CdMnTe$_{2}$ (#65), $\mathrm{Bi_{Te}}$ center (next to 4 Cd and 2 Mn), substituted fraction x = 1/16 by DFT-PBE (remark: doubtful) => total magnetization of the cell 0.011 μ_B, highest spin magnetic moment among all atomic sites 4.282 μ_B
YHfFe$_{4}$ (#216), $\mathrm{V_{Hf}}^{×}$ center, simulation box of 24 atoms by DFT-PBEsol (remark: doubtful) => total magnetization of the cell 24.82 μ_B
Bi$_{2}$Se$_{3}$ (#62), $\mathrm{Cr_{Bi}}$ center (site 1 of 2), 6.25% Cr substitution by PBE+D3(BJ) => total magnetization of the cell 2.999 μ_B, highest spin magnetic moment among all atomic sites 2.943 μ_B
FeAs2 (Pnnm), Co substituting for Fe, 1 in 8 by DFT-PBEsol => total magnetization of the cell 0.969 μ_B, highest spin magnetic moment among all atomic sites 0.436 μ_B
rock-salt NaCl (#225), $\mathrm{S_{Cl}}$ center, substituted fraction x = 1/16 by DFT-r2SCAN => total magnetization of the cell 0.997 μ_B, highest spin magnetic moment among all atomic sites 0.502 μ_B
β-GaAlO$_{3}$ (#12), $\mathrm{N_{O}}$ center (next to 3 Al and 1 Ga), 8.33% N substitution by PBEsol+D3(BJ) => total magnetization of the cell 1 μ_B, highest spin magnetic moment among all atomic sites 0.555 μ_B
HgZn$_{2}$S$_{3}$ (#186), $\mathrm{V_{Zn}}^{×}$ center (site 2 of 2), simulation box of 36 atoms by DFT (LDA) (remark: doubtful: the moment doesn't fit the electron count, so bands are partly filled on this k-mesh) => total magnetization of the cell 0.635 μ_B, highest spin magnetic moment among all atomic sites 0.117 μ_B
Ge$_{7}$Si$_{5}$ (#156), $\mathrm{As_{Si}}$ center (site 2 of 5), substituted fraction x = 1/15 by RPBE (remark: doubtful) => total magnetization of the cell 0.308 μ_B, highest spin magnetic moment among all atomic sites 0.022 μ_B
LaScSi$_{2}$O$_{7}$ (#5), $\mathrm{N_{O}}$ center (site 3 of 4), 4.76% N substitution by DFT-PBEsol => total magnetization of the cell 1 μ_B, highest spin magnetic moment among all atomic sites 0.692 μ_B
CsMnI$_{3}$ (#194), $\mathrm{V_{Mn}}^{×}$ center, simulation box of 30 atoms by DFT-r2SCAN => total magnetization of the cell 2.999 μ_B, highest spin magnetic moment among all atomic sites 4.443 μ_B
double perovskite Ba$_{2}$LiOsO$_{6}$, $\mathrm{Sr_{Ba}}$ center, 25% Sr substitution by DFT-PBEsol => total magnetization of the cell 0.000 μ_B, highest spin magnetic moment among all atomic sites 0.000 μ_B
PdCu2O4 (C2/c), neutral Pd vacancy, 28-atom cell by HSE03 (remark: doubtful) => total magnetization of the cell 2 μ_B
GeSiO4 (P-421m), neutral Si vacancy, 24-atom cell by DFT-r2SCAN => total magnetization of the cell 3.969 μ_B, highest spin magnetic moment among all atomic sites 0.552 μ_B
Ba$_{2}$CoO$_{4}$ (#62), $\mathrm{V_{O}}^{×}$ center (3-fold site), simulation box of 28 atoms by DFT-PBEsol (remark: not the ground state) => total magnetization of the cell 18 μ_B, highest spin magnetic moment among all atomic sites 2.695 μ_B
Li$_{2}$SiO$_{3}$ (#36), $\mathrm{V_{Li}}^{×}$ center, simulation box of 48 atoms by LAK => total magnetization of the cell 1 μ_B, highest spin magnetic moment among all atomic sites 0.206 μ_B
Ga$_{5}$Al$_{2}$PAs$_{6}$ (#8), $\mathrm{Sn_{Al}}$ center (site 2 of 2), substituted fraction x = 1/6 by DFT-PBE (remark: doubtful) => total magnetization of the cell 0.240 μ_B, highest spin magnetic moment among all atomic sites 0.030 μ_B
Sc$_{2}$TiSiO$_{7}$ (#8), $\mathrm{V_{Sc}}^{×}$ center, simulation box of 33 atoms by DFT-PBEsol (remark: doubtful) => total magnetization of the cell 1 μ_B
MgZnSn$_{4}$O$_{10}$ (#38), $\mathrm{N_{O}}$ center (next to 3 Sn and 1 Zn), 10% N substitution by WC => total magnetization of the cell 1 μ_B, highest spin magnetic moment among all atomic sites 0.649 μ_B
O3-NaRhO$_{2}$, $\mathrm{Rh_{Na}}^{×}$ center, biaxial ε$_{∥}$ = -3% on (0001), 28 atoms/cell by DFT-PBEsol => total magnetization of the cell 2 μ_B, highest spin magnetic moment among all atomic sites 1.386 μ_B
BaS$_{2}$ (#15), $\mathrm{V_{Ba}}^{×}$ center, simulation box of 24 atoms by AM05 (remark: doubtful: the moment doesn't fit the electron count, so bands are partly filled on this k-mesh) => total magnetization of the cell 1.72 μ_B, highest spin magnetic moment among all atomic sites 0.171 μ_B
Mg$_{3}$SSe$_{2}$ (#44), $\mathrm{In_{Mg}}$ center (next to 1 S and 3 Se), substituted fraction x = 1/15 by DFT-PBEsol (remark: doubtful: the moment doesn't fit the electron count, so bands are partly filled on this k-mesh) => total magnetization of the cell 0.747 μ_B, highest spin magnetic moment among all atomic sites 0.192 μ_B
InGaSeTe (#187), $\mathrm{P_{Te}}$ center, substituted fraction x = 1/8 by PBE+D3(BJ) (remark: doubtful: the moment doesn't fit the electron count, so bands are partly filled on this k-mesh) => total magnetization of the cell 0.556 μ_B, highest spin magnetic moment among all atomic sites 0.044 μ_B
PbTi$_{2}$SnO$_{6}$ (#99), $\mathrm{F_{O}}$ center (1-fold site), 16.7% F substitution by DFT-r2SCAN => total magnetization of the cell 1 μ_B, highest spin magnetic moment among all atomic sites 0.845 μ_B
LaBi$_{2}$FeO$_{6}$ (#146), $\mathrm{V_{O}}^{×}$ center (4-fold site), simulation box of 30 atoms by DFT-PBEsol => total magnetization of the cell 13 μ_B, highest spin magnetic moment among all atomic sites 3.467 μ_B